Simulation summary

The etch step (*Si)SiF3 + Br(g) → *Si• + SiBrF3(g) (Br• breaking the last Si-Si back bond; once the site has reacted with 2 F2) on Si(110) with one F bonded to every outermost Si atom (1.25 nm^2 surface supercell) was studied in transition-state theory on r2SCAN+rVV10 (remark: this method missed its lab check on barriers; a lower path may exist; semilocal DFT tends to lower or remove radicals' barriers), where its base-10 logarithm of the forward rate constant in s⁻¹ at 25 °C, with the adsorbed state as the initial state equals 5.3 and its base-10 logarithm of the forward rate constant in s⁻¹ at 250 °C, with the adsorbed state as the initial state equals 8.3.

Within transition-state theory on RPBE//r2SCAN+rVV10, the reaction O-AlMeCl* + H2O → O-AlCl(OH)* + CH4 (co-reactant's ligand exchange; following O-H* + AlMe2Cl → O-AlMeCl* + CH4; the grafted Al is bonded to two O and one OH of the surface) on hydroxylated monoclinic HfO2(001) surface bearing 7.6 bridging OH per nm² (slab area 1.06 nm² per cell) (remark: r2SCAN+rVV10 missed its lab check on barriers; the barrier may be largely the molecule's release from another site) is found to have a log_10 k(400 °C) for barrier crossing by the adsorbed reactant (k in s⁻¹) of 5.9.

The reaction N-H* + SiMe2Cl2 → N-SiMe2Cl* + HCl (first ligand exchange) on β-Si3N4(0001) with respective NH2 and NH surface densities of 6.0 and 6.0 nm⁻² (slab area 1.50 nm² per cell) was studied in transition-state theory on HSE06-D3(BJ)//r2SCAN+rVV10 with a CCSD(T) cluster correction (remark: r2SCAN+rVV10 missed its lab check on barriers), where its log_10 k(300 °C) for barrier crossing by the adsorbed reactant (k in s⁻¹) equals 5.3 and its log_10 k(400 °C) for barrier crossing by the adsorbed reactant (k in s⁻¹) equals 6.2.

The reaction SH* → S* + H* (decomposition of an adsorbed fragment; the group's H moves to a surface Ge atom that is two bonds from its site, and its S atom bonds to a surface Ge atom that is bonded to its site) at the two atoms of one dimer (Ge-SH and Ge-H) on Ge(001)-(2×1), bare except at the reaction site (periodic surface cell, 2.56 nm²) was studied in transition-state theory on r2SCAN+rVV10 (remark: this method missed its lab check on barriers; may be too high, as neighbouring dimers tilt alike at a saddle), where its lg(k/s⁻¹) at 300 °C equals 2.9, its lg(k/s⁻¹) at 400 °C equals 4.3 and its lg(k/s⁻¹) at 500 °C equals 5.3.

The reaction O-InEt2* + O3 → O-InEt(OOOEt)* (oxidant's insertion; following O-H* + InEt3 → O-InEt2* + C2H6; the grafted In is bonded to one O and one OH of the surface) on α-cristobalite SiO2(101) surface with a single-silanol density of 4.9 nm⁻² (periodic surface cell, 1.63 nm²) was studied in transition-state theory on ωB97M-V//r2SCAN+rVV10 (remark: not checked against measurements; an electron probably moves on adsorption; its electronic state is in doubt; one determinant describes ozone poorly; the surface has already gained unpaired spins), where its base-10 logarithm of the rate constant (s⁻¹) at 100 °C, with the adsorbed state as the initial state equals 8.7, its base-10 logarithm of the rate constant (s⁻¹) at 200 °C, with the adsorbed state as the initial state equals 9.4, its base-10 logarithm of the rate constant (s⁻¹) at 300 °C, with the adsorbed state as the initial state equals 9.9 and its base-10 logarithm of the rate constant (s⁻¹) at 400 °C, with the adsorbed state as the initial state equals 10.3.